Simulation summary

Ag2GeTe2O (Cmc21); r2SCAN (remark: without LO-TO splitting); maximum zone-center phonon frequency (no LO-TO splitting): 785 cm-1